Calculated properties

We ran r2SCAN on GaNaTe2 (I-42d) and found that its net magnetization is 0.0 μB per atom. We ran r2SCAN on Pd$_2$YSi (Pnma, No. 62) and found that its net magnetization is 0.0 μB per atom. When half-Heusler NiYSb is calculated with r2SCAN+rVV10, the net magnetization is 0.0 μB per atom. We ran r2SCAN+rVV10 on CaSnO3 (Cmcm) and found that its net magnetization is 0.0 μB per atom.